DFT results

Crystal  Symmetry  System  Functional  Remark  Result
the aqueous cleavage of the Si-N bond of Si(OH)3-NHSiH3 (a cluster model of silicon nitride) by water (helped by acetic acid)  -  3 further explicit waters, etchant at 1 mol/L, associative path  PBE0-D3(BJ)/SMD//B3LYP-D4  this method missed its lab check; ωB97M-V's Si-N barriers are far below those from measured etch rates  Gibbs free energy barrier at 25 °C (largest rise from the reactants or any preceding minimum) 46.6 kJ/mol; log₁₀(k_TST/s⁻¹) per bond (25 °C, [etchant] = 1 M) 4.6
Si–N bond cleavage by F⁻ in the silicon nitride cluster model Si(NHSiH3)(NH2)2-NH2 in aqueous solution  -  3 extra explicit H2O, [etchant] = 1 M, associative pathway  ωB97M-V/C-PCM//B3LYP-D4  this method missed its lab check; the change with temperature is unreliable; ωB97M-V's Si-N barriers are far below those from measured etch rates  log₁₀(k_TST/s⁻¹) per bond (80 °C, [etchant] = 1 M) 0.5
pristine Mo(110)  -  ordered monolayer of the thiol C2H6S (R-SH → RS* + ½ H2, R = ethyl), 2-molecule cell, 4.09 molecules/nm²  optB88-vdW on rev-vdW-DF2 geometries  not checked against measurements; noisy by about 0.05 eV  bare-surface work function Φ_0 4.85 eV
pair of neutral He and Y atoms in vacuum  -  CM-frame energies, classical scattering off the repulsive wall of the lowest electronic state found  scalar-relativistic LDA  not checked against measurements  σ_MT(E = 100 eV) 1.66 Å²; σ_MT(E = 300 eV) 0.810 Å²; σ_MT(E = 1000 eV) 0.306 Å²; σ_MT(E = 3000 eV) 0.105 Å²
gaseous HfCl2(dmp)  -  name: dichloro(3-dimethylaminopropyl)hafnium  ωB97M-V//ωB97X-D3(BJ)  not checked against measurements  EA_adiab 0.54 eV
polar Pca2₁ phase of Hf0.5Zr0.5O2 with 6.25 cat.% La and compensating vacancies on 1.56% of O sites  -  (001)-oriented film at 0% epitaxial strain, biaxial, one Hf15Zr15La2O63 special quasirandom structure, uniform switching through the Pbcm phase, oxygen ions passing through the cation planes  r²SCAN  not checked against measurements  activation barrier for ferroelectric switching 150.2 meV per formula unit; energy of the polarization-reversed state with respect to the starting state, for a fixed dopant arrangement 5.8 meV per formula unit; ferroelectric polarization P_s along c, half of the total reversal 2P_s 67.0 μC/cm2
dissociative ionization of gaseous YH2(NH2) to YH2⁺ + NH2 + 2e⁻ by electron impact  -  -  PBE0-D3(BJ)//ωB97X-D3(BJ)  not checked against measurements  0 K thermochemical limit for the reaction 10.45 eV
Cu  No. 225  free-standing [110] NW (diameter 1.02 nm), 18 atoms per unit cell  r²SCAN  this method missed its lab check on elements' work functions  Φ 4.42 eV
Al(CH3CH(CH2)CH3)3Cl/RuAl(100) (Al-terminated)  -  -  rev-vdW-DF2  -  d_min(Cl–Al), adsorbate Cl to surface Al 2.37 Å; max. Al-C bond length (adsorbate) 2.04 Å; maximum C-C bond length within the adsorbate 1.54 Å; adsorbate Al–Cl bond length 2.38 Å
monoclinic HfO2  No. 14  Ca substituting for Hf, total magnetization (μB): 1 for q = -1, 0 for q = -2  r²SCAN  one charge is never the lowest (negative U); such values missed their lab check  effective phonon energy ħΩ in charge state -1, along the -1/-2 configuration coordinate 21 meV; structural relaxation energy of the q = -2 state from the atomic positions of the q = -1 state 0.39 eV; Huang–Rhys S of the final charge state -2 after a vertical transition at the geometry of charge state -1 6.7; effective phonon energy ħΩ in charge state -2, along the -1/-2 configuration coordinate 31 meV; emission linewidth at 0 K for electron capture by the -1 charge state 0.40 eV
amorphous Al2O3 surface bearing 7.2 OH groups per nm²  -  reaction [C3H4F3S]* + MoO2Cl2 → Cl* + [C3H4F3S]MoO2Cl at a full inhibitor layer of CF3C2H4SH (bound by CF3C2H4SH + OH* → C3H4SF3* + H2O; 2.7 per nm²), less one molecule per cell,, lateral cell area: 1.11 nm²  HSE06-D3(BJ)//r2SCAN+rVV10  not checked against measurements; an unconfirmed saddle; one patch of a glass that a learned potential made; other bonds change too; the slab has a lower form  ΔE_TS (vs. separated reactants) -1.14 eV; activation energy from the adsorbed state 0.42 eV
interstitial O in a stack of amorphous SiO2 between Pt(111) electrodes  -  3.9 Å inside the electrode from interface 1, 9.9×10¹³ per cm²  r²SCAN  one site in one model; includes a wider rearrangement of the stack; not checked against measurements  E^f at E_F of the metal electrode, vs. O2 molecules 0.76 eV
Rh2Ga9  No. 14  r2SCAN-relaxed structure, b < a < c  HSE06 + Boltzmann transport with a constant mean free path  the same calculation in r2SCAN missed its lab check  orientationally averaged weak-field ordinary Hall coefficient at 295 K 2.05 ×10⁻¹⁰ m³/C
2-atom Cu cluster on Ru(0001), with a full layer of H in fcc hollows  -  no reaction with the surface  RPBE  the same calculation in r2SCAN+rVV10 missed its lab check; rests on an intact structure that is metastable against reacting with the surface  energy of the heaped or upright form less the flat-lying form 0.82 eV
surface reaction CpH_ads → Cp_ads + H_ads on NbSi2(10-12) with Si termination  -  -  harmonic transition-state theory on optB88-vdW//rev-vdW-DF2  the same calculation in rev-vdW-DF2 missed its lab check on barriers; the surface itself rearranges  log10 k_f(200 °C) in s⁻¹ 4.3; log10 k_f(300 °C) in s⁻¹ 6.0; log10 k_f(400 °C) in s⁻¹ 7.2; log10 of the reverse reaction rate per site in s⁻¹ at unit coverages and 300 °C 4.4; reactive sticking coefficient at 300 °C (log10) -1.1
CoSi2(111) (bare, Si-Co-Si termination)  -  tetrakis(dimethylamido)hafnium adsorbed, lateral cell area: 1.10 nm²  optB88-vdW//r2SCAN+rVV10  not checked against measurements  energy of molecular adsorption, with negative values meaning bound -3.08 eV
the gas-phase ligand exchange Ru(C2H5)Cp(CO)2 + Si2H6 → RuHCp(CO)2 + CH3CH2SiH2SiH3  -  -  transition-state theory with Eckart tunneling on PBE0-D3(BJ)//ωB97X-D3(BJ)  not checked against measurements; part of the path wasn't followed, so the barrier may be higher  log₁₀ of the rate coefficient in cm³ molecule⁻¹ s⁻¹ at 100 °C in the high-pressure limit -37.6; log₁₀ of the rate coefficient in cm³ molecule⁻¹ s⁻¹ at 200 °C in the high-pressure limit -32.8; log₁₀ of the rate coefficient in cm³ molecule⁻¹ s⁻¹ at 300 °C in the high-pressure limit -29.6; log₁₀ of the rate coefficient in cm³ molecule⁻¹ s⁻¹ at 400 °C in the high-pressure limit -27.4
aqueous conversion of [Zr(C4H3O6)(OH)(H2O)4] (dodecahedral, singlet, ligand bound by 1 alcohol O and 2 carboxyl O, protonated at alcohol O) to [Zr(C4H3O6)(OH)(H2O)3] (pentagonal bipyramidal, singlet, ligand bound by 1 alcohol O and 2 carboxyl O, protonated at alcohol O)  -  balanced by liquid water; ligand, in any protonation state: L-tartrate  ωB97M-V/SMD//B3LYP-D4 with 12 explicit outer waters and a learned potential's vibrations  not checked against measurements; unsure by about 10 kJ/mol  standard Gibbs free energy change at 25 °C 0.0 kJ/mol
wurtzite AlN  -  Sc substituting for Al paired with a H interstitial defect, charge -1, Cs symmetry, local vibrational mode: the highest of 3, mainly a stretch of Sc-H  HSE06 at r2SCAN's lattice  -  harmonic wavenumber 1769 cm-1
H interstitial near where pseudomorphic Al0.25Ga0.75N meets the (0001) face of GaN  -  2.7 Å into the GaN from interface 1, the Ga face, (0001), of GaN against Al0.25Ga0.75N, bonded to 1 Ga + 1 N at charge +1, bonded to 3 Ga at charge -1  HSE06  one site in one model; this method missed its lab check  defect transition level (+1/-1) above E_V of GaN 2.86 eV; depth of the (+1/-1) level below the GaN conduction band minimum 0.36 eV; defect transition level (+1/-1) above E_V of Al0.25Ga0.75N 3.09 eV; depth of the (+1/-1) level below the Al0.25Ga0.75N conduction band minimum 0.62 eV
three-coordinated Si defect (2 × N, 1 × O neighbors) near the interface of Si(001) with Si4O5N2  -  1.9 Å into the amorphous Si4O5N2 from interface 1, total charge 0, reaction: Si• + HCl → Si-Cl + H  LC-ωPBE  one path at one site in one model; an end point may not be fully relaxed; not checked against measurements  energy of the initial state with respect to the neutral dangling bond plus free HCl -0.02 eV; transition-state energy, E_TS, with the bare neutral dangling bond and HCl in the gas phase as the energy zero 1.02 eV; energy of the final state with respect to the neutral dangling bond plus free HCl 0.16 eV; reaction energy from isolated reactants to isolated products 0.08 eV
fcc Cu(111) / bcc Mo(110) junction  -  most stable of 3 small trial structures, stack order bottom-up, domain matching of 10:8 surface cells, strains within 0.9%, 6° in-plane rotation between close-packed directions, random site exchange of ~50% of atoms between the two interfacial planes  PBEsol + Landauer transport  the same calculation in r2SCAN missed its lab check on sharp joins of pure metals; the mixing is imposed, and needn't be stable  specific resistance (resistance × area) 1.12 fΩ m²; mean probability of electron backscattering into the lower Cu for incidence from that side 54.7 %; mean probability of electron backscattering into the upper Mo for incidence from that side 58.2 %; ballistic Landauer conductance per unit area 0.5024 ×10¹⁵ S/m²
Mo on Ti's site in amorphous TiB2  -  mean over sites  RPBE on r2SCAN geometries  not checked against measurements; a learned potential made the glass; some hops differ from the host atom's; sites were chosen for an easy hop of the host's atom  binding energy with an adjacent titanium vacancy, positive when binding is favorable 0.01 eV; activation energy offset from titanium self-diffusion by vacancy hopping (migration energy difference minus vacancy binding energy) 0.68 eV
bare (010) surface of NiSi (space group Pnma, b < a and b < c)  -  F atom (bonded to Si of the surface; one of 3 alike) of reacted NF3 (split into N (on Ni and Si) and 3 × F (on Si)), adsorbate coverage of 0.89 per nm²  PBEsol ΔSCF on r2SCAN+rVV10 geometries  its lab check passed, but had no case like this; the thin slab distorts; the surface is metastable, as it has a lower form; other products may be lower  binding energy E_b of the fluorine 1s level with respect to the Fermi energy after calibration to one experimental line 685.01 eV
bare W(110) surface  -  reaction [C6H5N]H* + Mo(NMe2)4 → [C6H5N]Mo(NMe2)3* + HNMe2 (Mo(NMe2)4 = tetrakis(dimethylamido)molybdenum) at a full inhibitor layer of aniline (bound by aniline → C6H6N* + ½ H2; 2.0 per nm²), surface cell area 1.48 nm², p = 10 Pa  transition-state theory on r2SCAN+rVV10  not checked against measurements; with estimated vibrations  log10 of net reaction events per site per second at 150 °C, disregarding competing reactions -6.0; log10 of net reaction events per site per second at 250 °C, disregarding competing reactions -6.1; log10 of net reaction events per site per second at 350 °C, disregarding competing reactions -6.0
2H-WS2  -  Sc substituting for W  HSE06  not checked against measurements  q_max (stable charge states) 0.00 e; q_min (lowest stable charge state) -2 e
P21/c Hf0.5Zr0.5O2 with 12.5% of the cations replaced by Gd and 12.5% by Ta  -  0 GPa, Hf12Zr12Gd4Ta4O64 quasirandom supercell, single configuration  LDA  not checked against measurements  mean electronic dielectric constant 5.21
clean TiN(100)  -  MoO2Cl2 adsorbed on a full inhibitor layer of ethanol (bound by EtOH → C2H5O* + ½ H2; 6.7 per nm²), less one molecule per cell,, lateral cell area: 1.78 nm²  transition-state theory on rev-vdW-DF2//r2SCAN+rVV10  not checked against measurements; with estimated vibrations  k_B T² d ln k_des/dT for molecular desorption at 400 °C 3.30 eV; log10 of the molecular desorption rate constant in s⁻¹ at 250 °C -12.7; log10 of the molecular desorption rate constant in s⁻¹ at 400 °C -5.6; log10 of the molecular desorption rate constant in s⁻¹ at 550 °C -1.1
MoSe2/WSe2/WSe2 trilayer with AbA CaC AcA stacking (bottom to top)  -  registry given bottom first, anions in caps, strained to a shared lattice constant a  r2SCAN+rVV10  not checked against measurements  lattice parameter 3.303 Å; biaxial strain ε applied to the MoSe2 layer 0.02 %; biaxial strain ε applied to the WSe2 layer -0.01 %; binding energy per pair of adjacent layers 21.94 meV/Å^2; electrostatic potential jump from the vacuum below to the vacuum above 83.9 mV; vertical electric polarisation P_2D (upwards taken as positive) 0.743 pC/m
adsorbed cyclopentadiene (C5H6) on Pt(111)  -  -  detailed balance with unit sticking on rev-vdW-DF2  this method missed its lab check on binding energies  log10(k_d/s⁻¹) for desorption at 200 °C -5.8; log10(k_d/s⁻¹) for desorption at 300 °C -1.6; log10(k_d/s⁻¹) for desorption at 400 °C 1.4
one Bi atom on suspended single-layer 1H-MoSe2 with two adjacent Se2 double vacancies, each an empty column  -  -  RPBE on r2SCAN+rVV10 geometries  the same calculation in r2SCAN+rVV10 missed its lab check  binding energy at the most stable site, relative to the free atom (positive = bound) 2.28 eV; saddle-point energy for permeation relative to the free atom 0.17 eV; relative energy of the deepest site (zero: adatom on pristine sheet) -2.32 eV; ΔE_TS for passing through the sheet (ref. adatom on pristine sheet) 0.13 eV
Si(100)-(2×1), with one H on each dimer atom  -  Si atom (in C6H15O3Si; bonded to 3 O, and to Si of the surface) of the adsorbed product of the step Si-H* + Si(OEt)4 → Si-Si(OEt)3* + EtOH, coverage 0.85 per nm²  r2SCAN+rVV10  the product may have lower forms  shortest Si–O bond length 1.63 Å; longest Si–O bond length 1.64 Å; Si–Si bond length to the surface 2.35 Å; perpendicular height above the outermost heavy atom of the adsorbate-free substrate 2.2 Å